Computed values

the second transition state in the aqueous cleavage of the Ge-Si bond of GeH2(SiH3)-SiH3 (a cluster model of SiGe) by OH⁻, no further explicit waters, etchant at 1 mol/L, direct path with no adduct; at this point: H transfer by ωB97M-V/SMD//B3LYP-D4 => intrinsic atomic orbital charge on the central Ge 0.64 e, intrinsic atomic orbital charge on the leaving Si 0.09 e
TS3 structure on the aqueous-phase pathway for Ge–Si scission of Ge(SiH3)(OH)F-SiH3 (a molecular model of SiGe) by the HF2⁻ anion, 3 further explicit waters, etchant at 1 mol/L, associative path; at this point: 2 H transfers by ωB97M-V/SMD//B3LYP-D4 => intrinsic atomic orbital charge on the central Ge 1.42 e, intrinsic atomic orbital charge on the leaving Si -0.10 e